DFT results

| crystal | system | method | remark | result |
|---|---|---|---|---|
| Ni(cyclo[C(CHCH3)CHCHCHCH]) adsorbed on Ni/Si-terminated NiSi(111) | - | rev-vdW-DF2 | this method missed its lab check | ΔE_f (vs. Ni(s), CH4(g), H2(g)) 4.92 eV |
| Ru(Me-amd) adsorbed on Ru(0001) | Me-amd: N,N'-dimethylacetamidinate | r2SCAN+rVV10//rev-vdW-DF2 | the same calculation in rev-vdW-DF2 missed its lab check | reaction energy to form it from solid ruthenium and gaseous CH4, NH3 and H2 4.46 eV |
| CH2C(C)CH2(ads) on Si-terminated MoSi2(112), tetragonal phase | - | rev-vdW-DF2 | this method missed its lab check | formation energy (reference species: CH4(g), H2(g)) 3.83 eV |
| BHCl on the (110) surface of tungsten | - | rev-vdW-DF2 | this method missed its lab check | E_f [BH3(g)/HCl(g)/H2(g) reference] -3.14 eV |
| AlH2(N(CH3)3) adsorbed on the Rh(111) surface | - | optB88-vdW//rev-vdW-DF2 | the same calculation in rev-vdW-DF2 missed its lab check | reaction energy to form it from solid aluminum and gaseous CH4, NH3 and H2 -1.07 eV |
| Ti(HBr)NBr adsorbed on the N/Ti-terminated TiN(100) surface | - | optB88-vdW//rev-vdW-DF2 | the same calculation in rev-vdW-DF2 missed its lab check | reaction energy to form it from solid titanium and gaseous HBr, NH3 and H2 -2.75 eV |
| near-interface Ge vacancy in SiO2/Si0.75Ge0.25(001) (Si0.75Ge0.25 pseudomorphic to Si) | 6.3 Å into the Si0.75Ge0.25 from interface 1, at a site bonded to 1 Ge + 3 Si, Fermi level at the VBM of Si0.75Ge0.25, against Ge | HISS | one site in one model; a nearby site is lower; a lower state of another sort isn't counted; not converged with the cell's size; not checked against measurements | ΔE_f, charge state -2 6.17 eV |
| SiCl2SiCl3/TiSi(210) adsorption system (Si-terminated surface, crystal axes chosen so that b < c < a) | - | RPBE//rev-vdW-DF2 | the same calculation in rev-vdW-DF2 missed its lab check | E_f [HCl(g)/SiH4(g)/H2(g) reference] -3.92 eV |
| an O vacancy near the interface of amorphous HfO2 on amorphous Al2O3 | 0.5 Å into the amorphous HfO2 from interface 2, at a site bonded to 1 Al + 3 Hf, Fermi level at the VBM of amorphous HfO2, against O2 molecules | r2SCAN meta-GGA | one site in one model; not checked against measurements | ΔE_f, charge state +1 3.60 eV; ΔE_f, charge state 0 6.33 eV; ΔE_f, charge state -1 10.24 eV |
| SiHI adsorbed on Si-terminated C54-TiSi2(111) | - | optB88-vdW//rev-vdW-DF2 | the same calculation in rev-vdW-DF2 missed its lab check | E_f [SiH4(g)/HI(g)/H2(g) reference] -1.34 eV |
| N atom adsorbed on the Mo(111) surface | - | rev-vdW-DF2 | this method missed its lab check | formation energy (reference species: NH3(g), H2(g)) -0.74 eV |
| oxygen interstitial in a-Ga2O3 | at a site where it rests at charge 0 as a peroxide ion, with O bonded to Ga at 1.88 Å, Ga at 2.08 Å, and O bonded to Ga at 1.88 Å, Ga at 2.01 Å, Fermi level at the conduction band minimum, against ½O2 | HSE06 hybrid DFT | a learned potential made the glass; not checked against measurements, and a related check on crystals missed; a single hole may be bound too weakly; one site in one model; a lower form of another sort isn't counted | ΔE_f (charge -1) -0.32 eV |
| near-interfacial H_i defect in an a-HfO2/a-In3GaZn2O8 stack | 3.0 Å into the amorphous In3GaZn2O8 from interface 1, bonded to 1 O at charge +1, bonded to 1 Ga + 1 In at charge -1, Fermi level at the VBM of amorphous In3GaZn2O8, against H2 molecules | HSE06 hybrid DFT | one site in one model; not checked against measurements | ΔE_f, charge state +1 -2.85 eV; ΔE_f, charge state 0 2.39 eV; ΔE_f, charge state -1 3.81 eV |
| one added water molecule (whole or as two hydroxyls) in amorphous Ga-Zn oxide (Ga:Zn = 1:1) | at a site beside a void where it rests at charge 0 as two hydroxyls, with O bonded to Ga at 2.01 Å, Zn at 2.10 Å, Ga at 2.14 Å, and O bonded to Ga at 2.01 Å, Zn at 2.04 Å, Fermi level at the conduction band minimum, against water vapour | HISS | a learned potential made the glass; not checked against measurements, and a related check on crystals missed; without dispersion; one site in one model | ΔE_f (charge 0) -0.33 eV |
| cyclo[CH(SiCl)CHCHCHCH] adsorbed on Co/Si-terminated CoSi2(110) | - | rev-vdW-DF2 | this method missed its lab check | E_form using HCl, SiH4, CH4 and H2 gases as references 3.48 eV |
| interstitial Cl in amorphous In-Ga-Zn oxide (In:Ga:Zn = 1:3:2) | at a site where it rests at charge -1 as a chloride ion, with Cl bonded to Ga at 2.40 Å, Zn at 2.68 Å, Fermi level at the conduction band minimum, against ½Cl2 | r2SCAN meta-GGA | a learned potential made the glass; not checked against measurements; one site in one model | ΔE_f (charge -1) -1.12 eV |
| an O vacancy near the interface of amorphous Al2O3 on β-Ga2O3(-201) | 4.4 Å into the amorphous Al2O3 from interface 2, at a site bonded to 3 Al, Fermi level at the VBM of β-Ga2O3, against O2 molecules | r2SCAN meta-GGA | one site in one model; a nearby site is lower; a lower state of another sort isn't counted; a lower structure may be missing; not checked against measurements | ΔE_f, charge state +2 -0.06 eV |
| single F-for-O substitution in an amorphous oxide with cation composition In:Ga:Zn = 1:2:1 | at an O site originally bonded to Ga at 1.83 Å, In at 2.06 Å, Zn at 2.19 Å, Fermi level at the conduction band minimum, against ½F2 and ½O2 | r2SCAN meta-GGA | a learned potential made the glass; not checked against measurements; one site in one model; may include the glass's own relaxation | ΔE_f (charge +1) -1.48 eV |
| SiClI on the Si-terminated IrSi(011) surface (axes b < a < c) | - | rev-vdW-DF2 | this method missed its lab check | E_form using HCl, SiH4, HI and H2 gases as references -3.40 eV |
| Mo(NH3)Cl adsorbed on the Mo/N-terminated (001) surface of β-Mo2N | - | RPBE//rev-vdW-DF2 | the same calculation in rev-vdW-DF2 missed its lab check | reaction energy to form it from solid molybdenum and gaseous HCl, NH3 and H2 -0.62 eV |
| SiCl2N(CH3)2 adsorbed on Si-terminated MnP-type RhSi(011) (axes b < a < c) | - | optB88-vdW//rev-vdW-DF2 | the same calculation in rev-vdW-DF2 missed its lab check | formation energy with gas-phase CH4, NH3, SiH4, HCl and H2 molecules as reference -2.45 eV |
| N-for-O substitution in amorphous In-Zn oxide with 1 In to every 1 Zn | at an O site originally bonded to Zn at 1.95 Å, In at 2.07 Å, Zn at 2.08 Å, In at 2.14 Å, Fermi level at the conduction band minimum, against ½N2 and ½O2 | DD-PBE0 | a learned potential made the glass; not checked against measurements, and a related check on crystals missed; one site in one model | ΔE_f (charge +1) 6.20 eV; ΔE_f (charge -1) 3.73 eV |
| Sc(CH3)Cl2 adsorbed on the Al/Sc-terminated Al3Sc(111) surface | - | RPBE//rev-vdW-DF2 | the same calculation in rev-vdW-DF2 missed its lab check | reaction energy to form it from solid scandium and gaseous CH4, HCl and H2 -3.56 eV |
| a-In-Ga-Zn-O (In:Ga:Zn = 5:1:6) containing an F_i defect | at a site where it rests at charge -1 as a fluoride ion, with F bonded to Zn at 1.98 Å, In at 2.14 Å, Zn at 2.29 Å, Fermi level at the conduction band minimum, against ½F2 | HISS | a learned potential made the glass; not checked against measurements; one site in one model | ΔE_f (charge -1) -4.28 eV |
| interstitial H near the interface of amorphous SiO2 on amorphous InGaZnO4 | 6.0 Å into the amorphous SiO2 from interface 2, bonded to 1 O at charge +1, bonded to 1 Si at charge -1, Fermi level at the VBM of amorphous InGaZnO4, against H2 molecules | HISS | one site in one model; its depth differs with its charge; not checked against measurements | ΔE_f, charge state +1 -4.46 eV; ΔE_f, charge state -1 6.10 eV |
| N on O's site in amorphous InGaZnO4 (cooled at 3 K/ps) | at an O site originally bonded to Ga at 1.87 Å, Zn at 2.06 Å, In at 2.12 Å, Fermi level at the conduction band minimum, against ½N2 and ½O2 | HSE06 hybrid DFT | a learned potential made the glass; not checked against measurements, and a related check on crystals missed; a single hole may be bound too weakly; one site in one model | ΔE_f (charge 0) 4.52 eV |
| COH adsorbed on Al/Rh-terminated RhAl(110) | - | RPBE//rev-vdW-DF2 | the same calculation in rev-vdW-DF2 missed its lab check | E_f [CH4(g)/H2O(g)/H2(g) reference] 2.42 eV |
| surface-bound Al(N(CH3)2)(CH3) on the (110) facet of gamma-phase TiAl terminated by aluminum atoms | - | RPBE//rev-vdW-DF2 | the same calculation in rev-vdW-DF2 missed its lab check | reaction energy to form it from solid aluminum and gaseous CH4, NH3 and H2 1.74 eV |
| Ni(cyclo[CCHCHCHCH])(NO)/Ni(111) | - | RPBE//rev-vdW-DF2 | the same calculation in rev-vdW-DF2 missed its lab check; a ligand is bound by another atom than usual | reaction energy of formation from solid nickel and the gases CH4, NH3, H2O and H2 9.63 eV |
| Hf(NH3)Cl2 adsorbed on the Hf/N-terminated HfN(100) surface | - | r2SCAN+rVV10//rev-vdW-DF2 | the same calculation in rev-vdW-DF2 missed its lab check; the program warned about an electronic state | reaction energy to form it from solid hafnium and gaseous HCl, NH3 and H2 -5.87 eV |
| Al(CH3) adsorbed on the Al-terminated θ-CuAl2(001) surface | - | optB88-vdW//rev-vdW-DF2 | the same calculation in rev-vdW-DF2 missed its lab check | ΔE_f (vs. Al(s), CH4(g), H2(g)) 0.35 eV |
| molecular O2 trapped interstitially in an amorphous In/Ga/Zn oxide, In:Ga:Zn = 3:1:1 | at a site beside a void where it rests at charge 0 as a triplet O2 molecule, with O bonded to no metal, and O bonded to no metal, Fermi level at the conduction band minimum, against O2 gas | HISS | a learned potential made the glass; not checked against measurements, and a related check on crystals missed; without dispersion; one site in one model | ΔE_f (charge 0) 0.79 eV; ΔE_f (charge -1) 0.59 eV; ΔE_f (charge -2) -0.01 eV |